DFT results

TPSS predicts that HfZrS2O2 [Cmmm] (remark: doubtful: it includes the strain energy of another functional's geometry) has a mixing energy relative to HfZrO4 and HfZrS4 in the Cmmm structure of 95.31 meV/atom.